First-principles data

Compound  System  Functional  Remark  Result
Ca-Zr co-doped wurtzite AlN with 8.33% Ca and 8.33% Zr on the cation sites  (0001) film, εxx = εyy = -3%, single SQS cell (Al40Ca4Zr4N48)  r²SCAN+rVV10  not checked against measurements  longitudinal sound speed along c at open circuit 10.12 km/s
Σ5 (310)[001] symmetric tilt grain boundary in θ-CuAl2  -  PBEsol  not checked against measurements  work of separation 2.67 J/m²
gaseous TiCl3(NHtBu)  name: (tert-butylamido)trichlorotitanium  binary-encounter-Bethe (BEB) theory on Hartree-Fock orbitals with an ωB97M-V threshold  not checked against measurements; Hartree-Fock's electronic state may differ from DFT's  total electron-impact ionization cross section at 70 eV 23.8 Å²; total electron-impact ionization cross section at 100 eV 23.3 Å²; total electron-impact ionization cross section at 200 eV 18.6 Å²; total electron-impact ionization cross section at 500 eV 10.9 Å²; total electron-impact ionization cross section at 1000 eV 6.61 Å²
AlClI(ads) → AlCl(ads) + I(ads) on CoAl(110) with mixed Al/Co termination  -  harmonic transition-state theory on rev-vdW-DF2  this method missed its lab check on barriers  log10 of the backward rate constant in s⁻¹ (300 °C, per site at unit coverages) 9.5